Simulation summary

Formula	Symmetry	System	Method	Remark	Formation enthalpy [eV atom⁻¹]
InGaBAs3	P3m1	-	DFT (r2SCAN)	doubtful: it includes the strain energy of another functional's geometry	-0.03
ordered NaGaSi0.5Ge1.5O6	P1	-	MACE-MPA-0 (machine-learned potential)	-	-2.09
ordered Hf0.25Zr0.75NbN2	P-6m2	-	DFT (r2SCAN)	-	-1.56
Al2PbGeI2	P3m1	ultrathin sheet, 1 layer	PBE+D3(BJ)	-	-0.18